chalcopyrite AgGaSe2(110) surface, film thickness 8.4 Å by vdW-DF-C09 -> surface energy γ 0.46 J/m2
bcc V(110) surface, film thickness 12.6 Å by GGA-PBEsol -> surface energy γ 2.70 J/m2 [experiment: V (bcc, Im-3m): mean surface energy 2.5 J/m²]
rutile HfO2 (P42/mnm), (110) surface, 3.5 Å film by revPBE (remark: doubtful: it includes the strain energy of another functional's geometry) -> surface energy γ 1.87 J/m2
ordered Sc0.5In0.5N(110) surface (#123), film thickness 4.6 Å by GGA-PBEsol -> surface energy γ 1.03 J/m2
epsilon-FeSi-type NiSi(001) surface, film thickness 8.9 Å by LDA (remark: doubtful: it includes the strain energy of another functional's geometry) -> surface energy γ 1.38 J/m2
calcium manganese silicide (CaMnSi) (#129), (100) surface plane, film thickness 7.9 Å by LDA (remark: doubtful: it includes the strain energy of another functional's geometry) -> surface energy γ 1.33 J/m2
D022 VPd3 (I4/mmm), (100) surface, 7.6 Å film by PBE+rVV10L (remark: doubtful: it includes the strain energy of another functional's geometry) -> surface energy γ 2.19 J/m2
Nb (Im-3m), (110) surface, 6.9 Å film by optB86b-vdW -> surface energy γ 2.42 J/m2 [experiment: Nb (Im-3m): mean surface energy 2.1 J/m² (high temperature, near melting point)]
Cu2CdSn (P-6m2), (11-20) surface, 6.3 Å film by PET-MAD-S 1.6 (machine-learned potential) -> surface energy γ 0.93 J/m2
ordered Ge0.5Si0.5O2(100) surface (#4), film thickness 4.3 Å by LAK -> surface energy γ 0.62 J/m2
Co-Pd compound CoPd (#12), (001) surface plane, film thickness 4.4 Å by MEAM (force field) -> surface energy γ 2.00 J/m2
bcc Ta(110) surface, film thickness 9.4 Å by GGA-PBE -> surface energy γ 2.32 J/m2 [experiment: Ta (bcc, Im-3m): mean surface energy 2.8 J/m²]
Na3Cl2Br (I4/mmm), (110) surface, 5.7 Å film by r2SCAN+D3(BJ) (remark: doubtful: it includes the strain energy of another functional's geometry) -> surface energy γ 0.27 J/m2
B2 AuMg(110) surface (#221), film thickness 9.2 Å by GGA-PBEsol -> surface energy γ 0.98 J/m2
PtNiGe2 (Pmc21), (110) surface, 12.4 Å film by GGA-PBEsol (remark: doubtful: it includes the strain energy of another functional's geometry) -> surface energy γ 1.25 J/m2
Al2NP(11-20) surface (#156), film thickness 7.0 Å by MACE-MPA-0 (machine-learned potential) -> surface energy γ 0.61 J/m2
Ru-Ir-Ni-Al compound Ru2IrNi2Al5 (#99), (110) surface plane, film thickness 8.4 Å by GGA-PBEsol -> surface energy γ 2.20 J/m2
MnAu2 (I4/mmm), (001) surface, 8.6 Å film by MACE-MPA-0 (machine-learned potential) -> surface energy γ 1.07 J/m2
ordered PtGe0.5Si0.5(100) surface (#31), film thickness 7.3 Å by GGA-PBE -> surface energy γ 1.24 J/m2
rocksalt TaC(001) surface (#225), film thickness 13.3 Å by GGA-PBE (remark: doubtful: it includes the strain energy of another functional's geometry) -> surface energy γ 1.38 J/m2 [experiment: TaC (phase not stated): mean surface energy 1.29 J/m² (1373 K)]
AgCuS (Cmcm), (010) surface, 13.4 Å film by r²SCAN -> surface energy γ 0.44 J/m2
scandium gallium aluminum nitride (ScGaAlN3) (#156), (11-20) surface plane, film thickness 8.1 Å by MACE-MPA-0+D3(BJ) (machine-learned potential) -> surface energy γ 1.82 J/m2
ruthenium zinc germanide (Ru2ZnGe) (#123), (110) surface plane, film thickness 4.2 Å by SevenNet-l3i5 (machine-learned potential) -> surface energy γ 1.45 J/m2
PbSnSSe(11-20) surface (#160), film thickness 4.3 Å by PET-OMat-S (machine-learned potential) -> surface energy γ 0.13 J/m2